Calculated properties

Crystal	Symmetry	Method	Remark	Energy relative to the composition-weighted average of Sr3HfNb2O9 and Sr3HfTa2O9 in their Cmmm forms [meV/atom]
HfNbO9Sr3Ta	#38	DFT-PBEsol	doubtful: the cell and its end members may not have kept one structure	-3.699